First-principles data

According to r2SCAN meta-GGA, B on Si's site next to interstitial C in diamond cubic Si [Fd-3m] (charge 0, C2v symmetry, local vibrational mode: the highest of 4, mainly a stretch of C-B) has a harmonic wavenumber of 1161 cm^-1, a harmonic mode frequency ω (64-site supercell, Brillouin zone sampled at one point) of 1163 cm^-1, a harmonic wavenumber ν̃ with the defect's carbon-12 atom replaced by carbon-13 of 1139 cm^-1 and a harmonic LVM frequency for ¹⁰B instead of ¹¹B at the defect B site of 1190 cm^-1.

According to rev-vdW-DF2, the band of the symmetric C-H stretch of CH3 bonded to O (8 modes per cell) on α-cristobalite SiO2(101) with 4.9 OCH3 per nm² (1.6 nm² cell) (remark: such values missed their lab check in r2SCAN+rVV10) has an intensity-weighted mean harmonic frequency of 2916 cm^-1.